Calculated properties

Nb2P4O15 in P-1
functional: HSE06
theoretical least direct gap: 5.35 eV
theoretical band gap with spin-orbit coupling: 5.30 eV